- PuTc4As2 (Cmmm, orthorhombic): r2SCAN mean Bader basin volume (Pu) 20.8 Å³, mean Bader basin volume (Tc) 15.3 Å³, mean Bader basin volume (As) 18.5 Å³
- HgGe4I8 (C2/m, monoclinic): r2SCAN+rVV10 mean Bader basin volume (Hg) 41.5 Å³, mean Bader basin volume (Ge) 19.3 Å³, mean Bader basin volume (I) 44.6 Å³
- Nb3Ge2 (P4/mbm, tetragonal): r2SCAN mean Bader basin volume (Nb) 16.0 Å³, mean Bader basin volume (Ge) 17.9 Å³
- Mg3Si2 (P4/mbm, tetragonal): r2SCAN mean Bader basin volume (Mg) 7.2 Å³, mean Bader basin volume (Si) 36.7 Å³
- BaAu3Zn2 (Cmcm, orthorhombic): r2SCAN mean Bader basin volume (Ba) 27.0 Å³, mean Bader basin volume (Au) 25.2 Å³, mean Bader basin volume (Zn) 13.8 Å³
- Mg3Au2Zn9 (Immm, orthorhombic): r2SCAN mean Bader basin volume (Mg) 7.0 Å³, mean Bader basin volume (Au) 25.8 Å³, mean Bader basin volume (Zn) 17.9 Å³
- AgBiOF2 (Cmcm, orthorhombic): r2SCAN mean Bader basin volume (Ag) 21.1 Å³, mean Bader basin volume (Bi) 17.1 Å³, mean Bader basin volume (O) 13.3 Å³, mean Bader basin volume (F) 12.9 Å³
- CaNi4As2 (R-3m, rhombohedral): r2SCAN mean Bader basin volume (Ca) 13.5 Å³, mean Bader basin volume (Ni) 11.7 Å³, mean Bader basin volume (As) 21.1 Å³